DFT results

We ran r²SCAN on Bi on the Ta site (Bi_Ta) in C15 TaCr₂ (sublattice concentration 1/8) and found that its substitution energy is 2.52 eV.

We ran r²SCAN on Sn on the Ir site (Sn_Ir) in L10 VIr (space group P4/mmm) (sublattice concentration 1/16) and found that its substitution energy is 0.93 eV.

When Se substituting for Te in Ti3Te (space group P1) (1 in 8) is calculated with OFR2 (remark: doubtful: it includes the strain energy of another functional's geometry), the substitution energy is -0.97 eV.

When C substituting for P (site 2 of 2) in Al3P2As (space group P21) (1 in 16) is calculated with LDA (remark: doubtful: it includes the strain energy of another functional's geometry), the substitution energy is 2.55 eV.

We ran SevenNet-l3i5 (machine-learned potential) on Re substituting for Sn in SnSb2Te4 (space group R-3m) (1 in 4) (remark: doubtful: it includes the strain energy of another functional's geometry) and found that its substitution energy is 1.95 eV.

We ran LDA on Cl substituting for S in Ag3VSSe3 (space group R3m) (1 in 4) (remark: doubtful: it includes the strain energy of another functional's geometry) and found that its substitution energy is 0.33 eV.

We ran r2SCAN+SOC on Ta on the Ti site (Ta_Ti) in TiPtNiZn (space group I4̄m2) (sublattice concentration 1/8) (remark: doubtful: it includes the strain energy of another functional's geometry) and found that its substitution energy is 1.07 eV.

We ran r2SCAN+D4+SOC on Si on the Cu site (Si_Cu) (site 2 of 2) in famatinite-type Cu₃SbSe₄ (sublattice concentration 1/24) (remark: doubtful: it includes the strain energy of another functional's geometry) and found that its substitution energy is 0.57 eV.

When Li on the Mn site (Li_Mn) in MnFeCo₂Ni₄ (space group P4̄m2) (sublattice concentration 1/4) is calculated with PBEsol, the substitution energy is 0.47 eV.

When Zn substituting for Mo (site 1 of 2) in MoN (space group P31c) (1 in 24) is calculated with PBEsol, the substitution energy is 1.96 eV.

We ran r²SCAN on Cl on the O site (Cl_O) (site 3 of 4) in Ba₂VO₄ (space group P2₁/c) (sublattice concentration 1/16) and found that its substitution energy is 2.58 eV.

When Cu on the Zn site (Cu_Zn) in ZnAl (space group P4/mmm) (sublattice concentration 1/16) is calculated with PET-OMat-S (machine-learned potential), the substitution energy is -0.21 eV.